Q: What does HSE06 on r2SCAN geometries give for a Zn atom (bonded to 3 O; to 4 O without the defect; 2.56 Å from the defect) at an O vacancy (charge 0; the missing O was bonded to 1 In and 2 Zn; nearest metals In at 2.0 Å, Zn at 2.2 Å, Zn at 2.6 Å, Ga at 3.1 Å and Ga at 3.3 Å) in a-InGaZnO4 at a low density of 4.75 g/cm³ (remark: such values missed their lab check; a learned potential made the glass; includes a lasting rearrangement of the glass)?
A: The ⁶⁷Zn quadrupolar coupling constant C_Q is 48.5 MHz.